DFT results

| compound | space group | theory | shear modulus [GPa] | Young's modulus [GPa] |
|---|---|---|---|---|
| LiSr₃AlSb₂Se₂ | R3m, #160 | r2SCAN+rVV10 | 29 | 71 |
| Zn2Ga2S5 | C2 | r2SCAN meta-GGA | 30 | 76 |
| Mg₅Bi₂Te₂ | P-4m2, #115 | r2SCAN+rVV10 | 15 | 40 |
| Ta₄Mo₃Os | Pmmm, #47 | r2SCAN meta-GGA | 114 | 299 |
| Ac₆WO₁₂ | R-3, #148 | r2SCAN meta-GGA | 47 | 124 |
| Rb₂ZnSe₂ | Ibam, #72 | r2SCAN+rVV10 | 9 | 25 |
| NaNb₉C₆S₆ | P-31m, #162 | r2SCAN meta-GGA | 50 | 124 |
| Hf3ZrNi4 | Imm2 | r2SCAN meta-GGA | 38 | 106 |
| Ba₇Ga₆C₃₆ | P-62m, #189 | r2SCAN+rVV10 | 64 | 159 |
| In₄SnSe₂S₆ | Cm, #8 | r2SCAN meta-GGA | 22 | 59 |
| BaLa₃Ga₄ | Pmmm, #47 | r2SCAN+rVV10 | 23 | 56 |
| CoIr₂ | P-3m1, #164 | r2SCAN meta-GGA | 178 | 449 |
| Ti2Si | P-62m | r2SCAN meta-GGA | 89 | 222 |
| PtInPb | F-43m | r2SCAN meta-GGA | 28 | 76 |
| Sr₄Cd₂As₂Se₃ | P-3m1, #164 | r2SCAN+rVV10 | 32 | 78 |
| HfNiP | Pnma, #62 | r2SCAN meta-GGA | 97 | 250 |